formula	space group	measured	method	result
YNbB4	P6/mmm	-	r²SCAN	unscreened Drude ħω_p 4.50 eV; minimum unscreened ħω_p over polarizations 3.47 eV; lowest plasmon energy ħω_pl 20.33 eV; opaque-surface solar absorptance α_sol 45 %; daylight transmission at 10 nm thickness 23 %; width of the energy range where the principal components of Re ε differ in sign 0.00 eV
LiIrGa2	No. 225	-	r²SCAN	optical dielectric constant (real part, 633 nm) -5.0; imaginary part of the relative permittivity at 633 nm 5.0
Na2Mn2PaTe6	C2/m	-	r2SCAN+rVV10	magnetisation μ_0M 0.31 T; spin polarization ratio at the Fermi level 100 %
Pd2CuAg2	C2/c	-	r²SCAN	Drude plasma frequency 5.49 eV; root mean square (RMS) electron velocity on the Fermi surface 7.49 ×10⁵ m/s; bulk resistivity × electron mean free path 12.7 ×10⁻¹⁶ Ω m²; minimum unscreened plasma frequency 5.36 eV; highest plasma frequency ω_p in any direction 5.62 eV; product of bulk resistivity and mean free path (ρ_0λ) along the optimal axis 12.0 ×10⁻¹⁶ Ω m²
ZnBeTe2	No. 156	-	r2SCAN+rVV10	formation energy per atom -0.46 eV per atom
LaY2ScS6	No. 146	-	r2SCAN+rVV10	electric field gradient V_zz at La 6.66 ×10²¹ V/m²; EFG asymmetry parameter η at the La site 0.00; magnitude of the La quadrupole coupling constant 33.2 MHz; position of the highest-frequency peak in the lanthanum NQR spectrum 7.11 MHz; electric field gradient V_zz at Sc -0.136 ×10²¹ V/m²; EFG asymmetry parameter η at the Sc site 0.00
NaInP2S7	No. 5	-	r2SCAN shifted to the HSE06 gap	absorption threshold for vertical transitions at α = 1 μm⁻¹ 3.28 eV; calculated absorption onset relative to the band gap 0.28 eV; absorption threshold for vertical transitions at α = 10 μm⁻¹ 3.50 eV; coefficient of direct absorption for 589 nm light 0.00 per μm; ideal solar cell efficiency for a 0.5 μm thick absorber with direct absorption only 2.8 %
PdF2-type NiF2	No. 205	NiF2 (P42/mnm): refractive index = 1.56	r2SCAN+U shifted to the HSE06 gap	RI (long-wavelength limit) 1.60; high-frequency dielectric constant ε_∞ 2.56; real refractive index (589 nm) 1.61; Abbe number V_d 66; absorption threshold for vertical transitions at α = 1 μm⁻¹ 6.22 eV; calculated absorption onset relative to the band gap 0.31 eV
NdCrAsO	No. 129	-	r²SCAN	shear modulus μ 39.4 GPa; Young's modulus 102 GPa; transverse contraction ratio 0.29; calculated density 6.57 g/cm^3; bulk modulus 80.9 GPa; universal anisotropy index (5G_V/G_R + K_V/K_R − 6) 0.43
Y2IrPdC	P4/mmm	-	r²SCAN	ε″ (interband, 0.5 eV) 25; ε″ (interband, 0.75 eV) 28; ε″ (interband, 1 eV) 18; ε″ (interband, 1.25 eV) 14; ε″ (interband, 1.5 eV) 14; ε″ (interband, 2 eV) 13
Zr6PdP2	P-62m	-	r²SCAN	n(Zr 4d) per atom summed over filled states 3.1; Zr 4d-band center vs. E_F (occupied states) -1.81 eV; n(Pd 4d) per atom summed over filled states 9.0; Pd 4d-band center vs. E_F (occupied states) -4.42 eV; n(P 3p) per atom summed over filled states 3.8; P 3p-band center vs. E_F (occupied states) -3.86 eV
Pu5Pb4	P63/mcm	-	r²SCAN	volume 29.1 Å^3/atom
La4InGe	No. 11	-	r²SCAN	minimum La–Ge interatomic distance 3.00 Å; minimum La–In interatomic distance 3.34 Å
CuMn2Ti3(PO4)6	No. 1	-	HSE	calculated minimum direct band gap 3.46 eV
SrCuSF	P4/nmm	-	r²SCAN	bulk/shear modulus ratio 2.01; longitudinal wave speed c_L 4.97 km s⁻¹; shear wave velocity 2.72 km s⁻¹; average sound velocity 3.03 km s⁻¹; Debye temperature θ_D 353 K; minimum lattice thermal conductivity 0.88 W/mK
MgV6O15	No. 8	-	r2SCAN+U	volume dependence of the magnetic moment, ∂ln m/∂ln V -0.01; bulk modulus 79.7 GPa